First-principles data

RPBE predicts that interstitial O hopping along the Σ3 (111)[1-10] symmetric tilt grain boundary in RhAl with the CsCl structure (remark: not checked against measurements) has a ΔE_seg (reference: same defect in bulk RhAl, negative = segregation favored) of -1.01 eV.